Simulation summary

RPBE predicts that an individual Rh atom on the (101̄0) surface of Ru (remark: the same calculation in r2SCAN+rVV10 missed its lab check on metal adatoms; the program warned about an electronic state; the slab's magnetism may be an artefact) has an adsorption energy from the free atom (negative if bound) of -5.014 eV.
PBEsol gives a single W adatom on Cu(100) under 3% of biaxial tension (remark: the same calculation in r2SCAN+rVV10 missed its lab check on metal adatoms; the adatom is metastable, as it's lower once it enters or rearranges the surface; functionals disagree on its spin) an adsorption energy from the free atom (negative if bound) of -4.326 eV.